Simulation summary

crystal & method & E$_{rel}$ (start = 0) [eV] \\
\hline
Si: silicon with 3 Si removed, in charge state −2, structure 5c94c4 & PBEsol & -1.39 \\
HfO2: the (−111) surface of monoclinic HfO2 with 3 F, 1 O and 2 H added, structure 0c881d & PBEsol & -1.18 \\